| Crystal | Symmetry | System | Theory | Remark | Principal component of A(¹⁷O) with the smallest absolute value [MHz] | ¹⁷O HFC principal value A_ii (second largest in magnitude) [MHz] | ¹⁷O A-tensor eigenvalue of largest magnitude [MHz] | A_iso^core(¹⁷O) [MHz] |
|---|---|---|---|---|---|---|---|---|
| theta-Al2O3 | - | N–vacancy defect pair (N_{O}–V_{Al}), charge -2, spin 1, on the Al site with 4 O at a mean 1.77 Å and the O site with 3 Al at a mean 1.83 Å, about Cs symmetry, nucleus: O with 4 Al at 1.81 to 2.09 Å, 2.44 Å from the atom with the most spin | HSE06 | - | -17.2 | -17.5 | -36.0 | 4.63 |
| monoclinic HfO2 | #14 | W–vacancy defect pair (W_{Hf}–V_{O}), charge +1, spin 1/2, on the O site with 4 Hf at a mean 2.20 Å, about C1 symmetry, nucleus: O with 1 W at 1.94 Å and 2 Hf at 2.13 to 2.16 Å, 1.94 Å from the atom with the most spin | HSE06 | - | 7.64 | 11.0 | -13.6 | 3.48 |
| α-quartz SiO2 | - | Re substitutional on Si (Re_{Si}), charge +1, spin 1, about C2 symmetry, nucleus: O with 1 Si at 1.66 Å and 1 Re at 1.83 Å, 1.83 Å from the atom with the most spin, mean of 2 alike | HSE06 | - | 8.57 | -10.6 | -16.7 | 9.92 |
| HfZrO4 | Pc | Sc on Hf's site, polar orthorhombic phase, Hf and Zr in alternate (001) planes, charge +1, spin 1, about C1 symmetry, nucleus: O with 2 Hf at 2.02 to 2.23 Å and 1 Zr at 2.17 Å, 2.56 Å from the atom with the most spin | HSE06 | a lower, rearranged state exists | 0.09 | 0.25 | -23.7 | 6.71 |
| β-Ga2O3 | - | Ca–Cl defect pair (Ca_{Ga}–Cl_{O}), charge +1, spin 1/2, on the O site with 3 Ga at a mean 1.91 Å and the Ga site with 6 O at a mean 2.00 Å, about C1 symmetry, nucleus: O with 3 Ga at 1.83 to 1.95 Å, 2.97 Å from the atom with the most spin | HSE06 | - | -0.07 | -0.21 | -14.5 | 3.81 |